First-principles data

crystal	symmetry	system	method	result
tetragonal TaRu2 intermetallic	I41/amd	(001) face, 12.0 Å film	PBEsol	γ_surf 3.00 J/m²
cubic YMnCo4 intermetallic	F-43m	neutral missing Co atom, 24-atom cell	optPBE-vdW	density of states within about 0.4 eV of the Fermi energy 1.083 states/eV per atom; spin polarisation of the electronic states near the Fermi level -59.34 %; largest single-site spin moment (m_max) 3.667 Bohr magnetons
Rb2MnI6	Fm-3m	-	r2SCAN	largest single-site spin moment (m_max) 3.725 Bohr magnetons
hexagonal MgAlB4 (magnesium aluminum boride)	P6/mmm	-	HSE06	density of states within about 0.2 eV of the Fermi energy 0.079 states/eV per atom